Computed values

We ran DD-r2SCAN on Na on C's site in C [Fd-3m] (net spin 3 μB at charge 0 and 2 μB at charge -1) (remark: the spin is unsure; such values missed their lab check) and found that its vertical emission energy if radiative (electron capture at charge 0) is 1.97 eV, its vertical photoionization energy (electron release from charge -1) is 2.26 eV, its vertical emission energy if radiative (hole capture at charge -1) is 3.33 eV and its vertical photoionization energy (hole release from charge 0) is 3.62 eV.
We ran HISS on a vacancy of Ga next to interstitial F in wurtzite GaN [P63mc] (net spin 1 μB at charge +1 and 2 μB at charge 0) (remark: the spin is unsure; may be a broken-symmetry spin state; the same atoms are lower as another defect; such values missed their lab check) and found that its vertical emission energy if radiative (electron capture at charge +1) is 1.72 eV, its vertical photoionization energy (electron release from charge 0) is 3.22 eV, its vertical emission energy if radiative (hole capture at charge 0) is 0.84 eV and its vertical photoionization energy (hole release from charge +1) is 2.34 eV.
We ran DD-r2SCAN on a substitutional Ag impurity at the Al site in corundum (aluminium oxide) (total magnetization (μB): 1 for q = +1, 2 for q = 0) (remark: such values missed their lab check) and found that its vertical emission energy if radiative (electron capture at charge +1) is 6.89 eV, its vertical photoionization energy (electron release from charge 0) is 9.25 eV, its vertical emission energy if radiative (hole capture at charge 0) is 0.90 eV and its vertical photoionization energy (hole release from charge +1) is 3.26 eV.
We ran DD-r2SCAN on a substitutional Cr impurity at the La site in hexagonal lanthanum(III) oxide [P-3m1] (M_tot = 4 μ_B at q = -1, M_tot = 5 μ_B at q = -2, metastable state at q = -1) (remark: one charge is never the lowest (negative U); the spin is unsure; such values missed their lab check) and found that its vertical emission energy if radiative (electron capture at charge -1) is 0.08 eV and its vertical photoionization energy (electron release from charge -2) is 2.61 eV.
We ran DD-r2SCAN on a substitutional Cu impurity at the Hf site in zircon-type hafnium(IV) silicate (total magnetization (μB): 1 for q = -2, 0 for q = -3) (remark: such values missed their lab check) and found that its vertical emission energy if radiative (electron capture at charge -2) is 1.21 eV, its vertical photoionization energy (electron release from charge -3) is 3.34 eV, its vertical emission energy if radiative (hole capture at charge -3) is 5.24 eV and its vertical photoionization energy (hole release from charge -2) is 7.38 eV.
When Ta on Ga's site in zinc-blende GaAs [F-43m] (net spin 1 μB at charge +1 and 2 μB at charge 0) is calculated with r2SCAN (remark: such energies were too low in their lab check), the vertical emission energy if radiative (electron capture at charge +1) is 0.51 eV, the vertical photoionization energy (electron release from charge 0) is 0.68 eV, the vertical emission energy if radiative (hole capture at charge 0) is 0.28 eV and the vertical photoionization energy (hole release from charge +1) is 0.45 eV.
We ran HSE06 on the Mg-Mg pair (Mg_Si–Mg_Si) in 4H-carborundum (hexagonal and quasi-cubic Si sites, net spin 3 μB at charge -1 and 2 μB at charge -2, metastable configuration at charge -2) (remark: the spin is unsure; the pair isn't bound at some charges; such energies were too low in their lab check) and found that its vertical emission energy if radiative (electron capture at charge -1) is 1.65 eV, its vertical photoionization energy (electron release from charge -2) is 2.37 eV, its vertical emission energy if radiative (hole capture at charge -2) is 0.77 eV and its vertical photoionization energy (hole release from charge -1) is 1.49 eV.
When a substitutional Re impurity at the Al site in wurtzite aluminium nitride (total magnetization (μB): 1 for q = +1, 0 for q = 0) is calculated with HISS (remark: such values missed their lab check), the vertical emission energy if radiative (electron capture at charge +1) is 2.17 eV, the vertical photoionization energy (electron release from charge 0) is 3.71 eV, the vertical emission energy if radiative (hole capture at charge 0) is 2.91 eV and the vertical photoionization energy (hole release from charge +1) is 4.45 eV.
We ran HISS on a substitutional Ag impurity at the Ti site in tetragonal strontium titanium oxide [I4/mcm] (total magnetization (μB): 1 for q = -2, 0 for q = -3) (remark: depends on the cell's size; may include a distortion of the host itself; such values missed their lab check) and found that its vertical emission energy if radiative (electron capture at charge -2) is 0.23 eV, its vertical photoionization energy (electron release from charge -3) is 2.54 eV, its vertical emission energy if radiative (hole capture at charge -3) is 1.52 eV and its vertical photoionization energy (hole release from charge -2) is 3.83 eV.
When the Pt-S pair (Pt_Si–S_Si) in diamond cubic elemental silicon [Fd-3m] (total magnetization (μB): 1 for q = +1, 2 for q = 0) is calculated with r2SCAN (remark: the spin is unsure; such energies were too low in their lab check), the vertical emission energy if radiative (electron capture at charge +1) is 0.19 eV and the vertical photoionization energy (hole release from charge +1) is 0.58 eV.
When Au on Hf's site in HfZrO4 [Pc] (net spin 1 μB at charge -2 and 0 μB at charge -3) is calculated with HSE06 (remark: it has rearranged away from the named sites; such energies were too low in their lab check), the vertical emission energy if radiative (electron capture at charge -2) is 0.88 eV and the vertical photoionization energy (electron release from charge -3) is 4.01 eV.
We ran HSE06 on interstitial Zr in monoclinic ZrO2 [P21/c] (net spin 0 μB at charge +4 and 1 μB at charge +3) (remark: an unsure charge correction; the host also self-traps holes; such energies were too low in their lab check) and found that its vertical emission energy if radiative (hole capture at charge +3) is 2.13 eV and its vertical photoionization energy (hole release from charge +4) is 3.80 eV.
We ran r2SCAN on a substitutional Au impurity at the Zn site in zincblende zinc monoselenide (total magnetization (μB): 2 for q = +1, 1 for q = 0) (remark: such energies were too low in their lab check) and found that its vertical emission energy if radiative (electron capture at charge +1) is 1.70 eV and its vertical photoionization energy (hole release from charge +1) is 0.17 eV.
When a substitutional Zn impurity at the Ti site in anatase titanium(IV) oxide (total magnetization (μB): 1 for q = +1, 0 for q = 0) is calculated with DD-r2SCAN (remark: the same atoms are lower as another defect; such values missed their lab check), the vertical emission energy if radiative (electron capture at charge +1) is 1.34 eV.
When the Zr-vacancy pair (Zr_Si–Va_Si) in α-quartz silicon(IV) oxide (total magnetization (μB): 1 for q = -1, 0 for q = -2) is calculated with HISS (remark: the same atoms are lower as another defect; it has rearranged away from the named sites; such values missed their lab check), the vertical emission energy if radiative (electron capture at charge -1) is 2.15 eV, the vertical photoionization energy (electron release from charge -2) is 5.73 eV, the vertical emission energy if radiative (hole capture at charge -2) is 3.24 eV and the vertical photoionization energy (hole release from charge -1) is 6.83 eV.
We ran HISS on a substitutional Ti impurity at the Y site in cubic yttrium(III) oxide (Y sublattice position coordinated by 6 O atoms, mean separation 2.28 Å, total spin magnetization 0 μB (charge state +1), 1 μB (charge state 0)) (remark: such values missed their lab check) and found that its vertical emission energy if radiative (electron capture at charge +1) is 1.20 eV and its vertical photoionization energy (electron release from charge 0) is 3.95 eV.